First-principles data

crystal, symmetry, method, calculated smallest direct gap [eV]
W2CrS4Se2, P3m1, HSE, 1.250